Simulation summary

Task: estimate the r2SCAN+rVV10 on rev-vdW-DF2 geometries result for an ordered monolayer of the amine C18H39N (R-NH2 → RNH2*, R = octadecyl) on bare Au(111) (remark: this kind of calculation missed its lab check; without the herringbone reconstruction; at one density or more, not every molecule is bonded to the surface).
Answer: grafting density σ with minimum energy per molecule (σ = 3.92, 4.58 or 5.49) 5.49 molecules/nm²

Task: estimate the BEEF-vdW on rev-vdW-DF2 geometries result for an ordered monolayer of the phosphonic acid C4H11O3P (R-PO(OH)2 → RPO3H* + H*, R = butyl, H* on a surface anion) on pristine (110) surface of rutile SnO₂ (remark: this kind of calculation missed its lab check; sensitive to the slab's thickness; at one density or more, not every molecule is bonded to the surface; at one density or more, protons moved, so the layer isn't quite the equation's product; at one density or more, a proton has passed between the heads, so the equation gives their average form).
Answer: grafting density σ with minimum energy per molecule (σ = 2.33, 3.11 or 4.66) 2.33 molecules/nm²

Q: What does optB88-vdW on rev-vdW-DF2 geometries give for an ordered monolayer of the phosphonic acid C11H25O4P (R-PO(OH)2 → RPO3H* + H*, R = 11-hydroxyundecyl, H* on a surface anion) on bare AlN(10-10) (remark: this kind of calculation missed its lab check; at one density or more, protons moved, so the layer isn't quite the equation's product; at one density or more, the molecules pull a cation off the surface, and may etch it)?
A: The grafting density σ with minimum energy per molecule (σ = 2.59, 3.24 or 4.32) is 3.24 molecules/nm².

Q: What does BEEF-vdW on rev-vdW-DF2 geometries give for an ordered monolayer of the carboxylic acid C7H6O2 (R-COOH → RCOO* + H*, R = phenyl, H* on a surface anion) on uncovered (0001) surface of the hexagonal phase of La₂O₃ (remark: this kind of calculation missed its lab check; at one density or more, includes a rearrangement of the surface)?
A: The grafting density σ with minimum energy per molecule (σ = 2.99, 3.74 or 4.99) is 2.99 molecules/nm².

Q: What does optB88-vdW on rev-vdW-DF2 geometries give for an ordered monolayer of the thiol C12H10S (R-SH → RS* + ½ H2, R = biphenyl-4-yl) on clean aluminum (111) surface (remark: this kind of calculation missed its lab check)?
A: The grafting density σ with minimum energy per molecule (σ = 3.63, 4.15 or 4.84) is 3.63 molecules/nm².

Q: What does BEEF-vdW on rev-vdW-DF2 geometries give for an ordered monolayer of the amine C8H19N (R-NH2 → RNH2*, R = octyl) on clean TiC(100) surface (remark: this kind of calculation missed its lab check)?
A: The grafting density σ with minimum energy per molecule (σ = 3.57, 4.29 or 5.36) is 4.29 molecules/nm².

Task: estimate the optB88-vdW on rev-vdW-DF2 geometries result for an ordered monolayer of the amine C6H7N (R-NH2 → RNH2*, R = phenyl) on bare tetragonal SrTiO3(001), SrO-ended (remark: this kind of calculation missed its lab check; at one density or more, protons moved, so the layer isn't quite the equation's product).
Answer: grafting density σ with minimum energy per molecule (σ = 2.2, 3.3 or 4.95) 2.20 molecules/nm²

Task: estimate the r2SCAN+rVV10 on rev-vdW-DF2 geometries result for an ordered monolayer of C6H6O (R-OH → RO* + ½ H2, R = phenyl) on bare Rh(111) (remark: this kind of calculation missed its lab check; at one density or more, a ring has leant over, and binds through its carbons).
Answer: grafting density σ with minimum energy per molecule (σ = 3.22, 4.02 or 4.6) 4.02 molecules/nm²